DFT results

hafnon (HfSiO4), defect pair of interstitial hydrogen and a vacancy on the hafnium sublattice, charge -1, atom: Hf with 7 O at 1.97 to 2.22 Å, 3.6 Å from the defect by r2SCAN ΔSCF (remark: such values missed their lab check, which had only other elements; the frozen core may make Hf's shifts 10 to 20% too large) → Hf 4f binding energy shift with respect to the pristine bulk -0.49 eV, initial-state term of ΔEB(Hf 4f) (defective minus perfect crystal) -0.55 eV, final-state contribution to the Hf 4f core-level shift relative to the perfect crystal 0.06 eV
o-phase Hf0.5Zr0.5O2(100) on an amorphous SiO2 layer, Hf atom (bonded to 5 O at 1.97 to 2.09 Å; 3.8 Å from the defect's centre; 1.5 Å into the orthorhombic Hf0.5Zr0.5O2 from the interface) at an O vacancy with added N (charge +5; 1.0 Å into the amorphous SiO2 from the interface) in a stack by HSE06 ΔSCF (remark: atoms' shifts narrowly missed their lab check; one small model of the interface; the alloy is an ordered stand-in; includes a wider rearrangement of the stack; atoms move off their sites; the passivant doesn't stay bonded at the defect; the frozen core made Hf's shifts 21% too large in test molecules) → Hf 4f core-level shift relative to the same atom in the defect-free structure 1.17 eV
monoclinic HfO2, defect pair of a vacancy on the oxygen sublattice and a substitutional sulfur impurity at the oxygen site, charge -2, on the O site with 3 Hf at 2.04 to 2.14 Å, atom: Hf with 5 O at 2.08 to 2.24 Å and 1 S at 2.41 Å, 2.1 Å from the defect by PBEsol ΔSCF on r2SCAN geometries (remark: such values missed their lab check, which had only other elements; the frozen core may make Hf's shifts 10 to 20% too large; less sure, as charge may have moved towards the hole) → Hf 4f binding energy shift with respect to the pristine bulk -1.80 eV
HfO2/SiO2 (IL)/Si(001), Hf atom (bonded to 4 O at 1.99 to 2.30 Å and 1 Hf at 3.37 Å; 1.8 Å from the defect's centre; 4.6 Å into the amorphous HfO2 from the SiO2/HfO2 interface nearest the channel's upper face) at an O vacancy (charge 0; 4.5 Å into the amorphous HfO2 from the SiO2/HfO2 interface nearest the channel's upper face) in a stack by r2SCAN ΔSCF on HSE06 geometries (remark: atoms' shifts narrowly missed their lab check; one small model of the interface; without the defect, a final state kept from drawing electrons into an empty level; a final state kept from drawing electrons into an empty level; the frozen core made Hf's shifts 21% too large in test molecules) → Hf 4f core-level shift relative to the same atom in the defect-free structure -1.02 eV
amorphous HfO2 on amorphous In3GaZn2O8, Hf atom (bonded to 6 O at 1.98 to 2.26 Å; 2.6 Å from the defect's centre; 3.0 Å into the amorphous HfO2 from the interface) at interstitial H (charge +1; 0.7 Å into the amorphous HfO2 from the interface) in a stack by PBEsol ΔSCF on HSE06 geometries (remark: atoms' shifts narrowly missed their lab check; one small model of the interface; the frozen core made Hf's shifts 21% too large in test molecules) → Hf 4f core-level shift relative to the same atom in the defect-free structure 0.33 eV, Hf 4f chemical shift due to initial-state effects, relative to the same atom in the defect-free system 0.31 eV, final-state component of the Hf 4f CLS vs. the same atom in the defect-free cell 0.02 eV
AlN, defect pair of a substitutional oxygen impurity at the nitrogen site and a substitutional hafnium impurity at the aluminum site, charge 0, atom: Hf with 4 N at 2.03 to 2.93 Å and 1 O at 2.11 Å, part of the defect by PBEsol ΔSCF on r2SCAN geometries (remark: such values missed their lab check, which had only other elements; the frozen core may make Hf's shifts 10 to 20% too large) → Hf 4f core-level binding energy shift relative to substitutional Hf on the Al site in charge state +1 -1.17 eV
monoclinic ZrO2 (P21/c), Hf on Zr's site next to Si on Zr's site, charge 0, atom: Hf with 7 O at 2.04 to 2.27 Å, part of the defect by HSE06 ΔSCF on r2SCAN geometries (remark: such values missed their lab check, which had only other elements; the frozen core may make Hf's shifts 10 to 20% too large) → Hf 4f core-level binding energy shift relative to substitutional Hf on the Zr site in charge state 0 -0.07 eV
HfZrO4 (Pc), La on Hf's site next to a vacancy of O, polar orthorhombic phase, Hf and Zr in alternate (001) planes, charge +1, on the O site with 2 Hf at 2.04 to 2.13 Å and 1 Zr at 2.17 Å, atom: Hf with 6 O at 1.99 to 2.23 Å, 2.4 Å from the defect by PBEsol ΔSCF on r2SCAN geometries (remark: such values missed their lab check, which had only other elements; the frozen core may make Hf's shifts 10 to 20% too large) → Hf 4f binding energy shift with respect to the pristine bulk 0.15 eV